{"compound": "Cs2NpO4", "space_group": "I4/mmm, no. 139", "method": "r2SCAN+U", "elastic shear modulus [GPa]": 24, "Young's modulus of elasticity [GPa]": 61}
{"compound": "Co3Cm5NbO13", "space_group": "P2_1, no. 4", "method": "r2SCAN+U", "elastic shear modulus [GPa]": 59, "Young's modulus of elasticity [GPa]": 158}
{"compound": "Li2ZrAlB8", "space_group": "P6/mmm, no. 191", "method": "r²SCAN", "elastic shear modulus [GPa]": 110, "Young's modulus of elasticity [GPa]": 258}
{"compound": "CsSi8H", "space_group": "P2/m", "method": "r²SCAN", "elastic shear modulus [GPa]": 37, "Young's modulus of elasticity [GPa]": 90}
{"compound": "TaWNi2B2", "space_group": "Pmn2_1, no. 31", "method": "r²SCAN", "elastic shear modulus [GPa]": 185, "Young's modulus of elasticity [GPa]": 464}
{"compound": "MgZnSb4", "space_group": "P2_1/c, no. 14", "method": "r2SCAN+rVV10", "elastic shear modulus [GPa]": 16, "Young's modulus of elasticity [GPa]": 43}
{"compound": "Li2Pd2H3", "space_group": "P4/mmm, no. 123", "method": "GGA-PBEsol", "elastic shear modulus [GPa]": 48, "Young's modulus of elasticity [GPa]": 125}
{"compound": "Pb3Te2Se", "space_group": "P-3m1, no. 164", "method": "r2SCAN+rVV10", "elastic shear modulus [GPa]": 28, "Young's modulus of elasticity [GPa]": 71}